First-principles data

Crystal	Space group	System	Functional	Remark	Result
triclinic Na<sub>2</sub>In<sub>2</sub>SiGe<sub>3</sub>O<sub>12</sub>	P1	-	DFT (PBEsol)	-	conduction-band effective mass 0.34 m_e
AuCu	Pmmn	-	PET-OMAD-S (machine-learned potential)	without LO-TO splitting	highest phonon wavenumber at q = 0 (without LO–TO splitting) 206 cm^-1
orthorhombic In<sub>3</sub>Al<sub>2</sub>P<sub>3</sub>As<sub>2</sub>	Imm2	(001) in-plane biaxial strain of +2%	hybrid DFT (HSE06)	-	unit-cell edge length a 4.180 Å; b-axis lattice constant 4.190 Å; c 28.47 Å; density ρ 4.270 g/cm³; mean nearest-neighbor separation 2.508 Å; minimum first-shell distance around P 2.427 Å
tetragonal MgLa<sub>2</sub>YN	P4/mmm	-	DFT (PBEsol)	-	density ρ 5.577 g/cm³; mean nearest-neighbor separation 2.626 Å; unit-cell edge length a 5.154 Å; c 4.540 Å; average distance from the Y site to its 12 nearest neighbors 3.504 Å
monoclinic As<sub>4</sub>Se<sub>5</sub>	P2<sub>1</sub>/m	pressurized to 1.5 GPa	rVV10	-	lowest optical phonon frequency at Γ (imaginary shown as negative) 17.01 cm^-1
rhombohedral In<sub>2</sub>Al<sub>3</sub>N<sub>5</sub>	R-3m	pressurized to 7.5 GPa	DD-PBE0	-	calculated E<sub>g</sub> (direct) 3.823 eV
Ti2CoNi3Al6	I4mm	-	MACE-MPA-0 (machine-learned potential)	-	v<sub>t</sub> (polycrystal) 3.993 km s⁻¹; Debye temperature from elastic constants 558.6 K
monoclinic LiSbO<sub>2</sub>	C2/c	-	r²SCAN+D4	-	E<sub>f</sub> -1.72 eV/atom
hexagonal BaAuGe	P-6m2	-	OFR2	-	atomic volume 27.3 Å3/atom
trigonal Sn<sub>6</sub>STe<sub>5</sub>	P-3m1	pressurized to 4 GPa	DFT (r2SCAN)	-	atomic volume 28.7 Å3/atom
tetragonal YAgIn<sub>5</sub>	P4/mmm	-	PET-OMAD-S (machine-learned potential)	-	E<sub>f</sub> -0.25 eV/atom
rhombohedral Sb<sub>4</sub>Se<sub>3</sub>	R-3m	-	rev-vdW-DF2	-	B<sub>0</sub> 39 GPa